First-principles data

Crystal & Space group & Case & Method & Remark & Energy of substitution [eV] \\
\hline
AgBa₂Zn₃ & Fmmm & lithium on the silver site, 1 in 4 & hybrid DFT (HSE06) & doubtful: it includes the strain energy of another functional's geometry & 0.52 \\
Ca3GaO & Pm-3m & In substituting for Ga, 1 in 8 & r2SCAN+SOC & - & -0.28 \\
niobium monosulfide & P3m1 & lutetium on the niobium site, 1 in 18 & DFT (PBEsol) & - & -1.38 \\
Ag₂CdS₂Se₂Si & C2 & calcium on the silver site, 1 in 8 & MACE-MPA-0 (machine-learned potential) & - & -2.72 \\
1T-hafnium diselenide & - & iodine on the selenium site, 1 in 18 & r2SCAN+D3(BJ) & - & 0.61 \\
Sc₃Te₄ & Cmmm & bromine on the tellurium site (5-fold site), 1 in 16 & DFT (r2SCAN) & - & 0.14 \\
digallium pentatelluride & I4/m & platinum on the tellurium site (4-fold site), 1 in 20 & DFT (PBEsol) & - & -0.23 \\
ZrO2 & Pca21 & Pt substituting for Zr, 1 in 16 & r2SCAN+D3(BJ) & - & 10.36 \\
Ta5V5Ge6 & Amm2 & Sn substituting for Ge (site 2 of 4), 1 in 12 & r2SCAN+SOC & - & 1.65 \\
S₇SeTa₃W & Cm & iodine on the sulfur site (site 6 of 7), 1 in 21 & BEEF-vdW & - & 0.60 \\
Cd₅Hg₃Se₆Te₂ & P1 & arsenic on the tellurium site (next to 2 Cd and 2 Hg), 1 in 4 & DFT (LDA) & doubtful: it includes the strain energy of another functional's geometry & 1.13 \\
AuY₂Zn₅ & P2₁/m & aluminum on the zinc site (6-fold site), 1 in 20 & DFT (r2SCAN) & - & -0.11 \\
zeta′-Au₅Sn & - & scandium on the tin site, 1 in 4 & PET-OMAD-S (machine-learned potential) & - & -2.33 \\
InNNi₃ & Pm3̄m & scandium on the indium site, 1 in 8 & SCAN+rVV10 & doubtful: it includes the strain energy of another functional's geometry & -0.98 \\
W3Mo2Ge2Si8 & C2/m & Zn substituting for Ge, 1 in 6 & hybrid DFT (HSE06) & doubtful: it includes the strain energy of another functional's geometry & 0.64 \\
O₇Si₂V₂ & Fd3̄m & nitrogen on the oxygen site (next to 2 Si), 1 in 28 & hybrid DFT (HSE06) & doubtful: it includes the strain energy of another functional's geometry & 4.29 \\
NbCoAl & I4mm & Ti substituting for Nb, 1 in 9 & hybrid DFT (HSE06) & doubtful: it includes the strain energy of another functional's geometry & -0.16 \\
Hg₂Te₃Zn & I4̄m2 & bismuth on the tellurium site (next to 4 Hg), 1 in 15 & N12 & - & 1.38 \\
C₄CrTa₃ & P4/mmm & molybdenum on the chromium site, 1 in 4 & DFT (PBEsol) & - & -0.43 \\
As₃Ca₆O₂ & Fmmm & antimony on the arsenic site (8-fold site), 1 in 9 & PET-OMat-S (machine-learned potential) & - & 0.64 \\
FeLaP₂Ru & I4̄m2 & hafnium on the lanthanum site, 1 in 5 & DFT (r2SCAN) & - & 2.52 \\
Ba2Nb5O9 & P4/mmm & Ta substituting for Nb (5-fold site), 1 in 10 & DFT (r2SCAN) & - & 0.01 \\
S₄Se₄Sn₃Ta & Pm & arsenic on the selenium site (site 1 of 3), 1 in 8 & r2SCAN+D3(BJ)+SOC & doubtful: it includes the strain energy of another functional's geometry & 1.06 \\
rutile germania & - & lithium on the germanium site, 1 in 8 & DFT (PBEsol) & - & 5.79 \\
Ga₂GeO₄ & Ama2 & fluorine on the oxygen site (site 1 of 3), 1 in 24 & DFT (r2SCAN) & - & 1.41 \\
Ge₂N₈Si₃Sn & R3̄m & oxygen on the nitrogen site (next to 1 Ge and 3 Si), 1 in 16 & DFT (r2SCAN) & - & -1.58 \\
N₅Ta₃V₂ & P6̄m2 & oxygen on the nitrogen site (site 1 of 3), 1 in 20 & hybrid DFT (HSE06) & - & -0.88 \\
AsIn₄PSb₂ & P3m1 & tellurium on the arsenic site, 1 in 4 & DFT (LDA) & doubtful: it includes the strain energy of another functional's geometry & 0.23 \\
Ga2SiS & I-42d & In substituting for Ga, 1 in 20 & DFT (r2SCAN) & - & 0.26 \\
lead(II,IV) oxide & Pbam & sodium on the lead site (site 1 of 2), 1 in 12 & DFT (r2SCAN) & - & 2.76 \\
Ba₂MgO₃ & C2/c & sulfur on the oxygen site (site 1 of 4), 1 in 12 & DFT (r2SCAN) & - & 2.29 \\
wolframite-type scandium tantalate & P2/c & indium on the tantalum site, 1 in 8 & DFT (r2SCAN) & - & 9.59 \\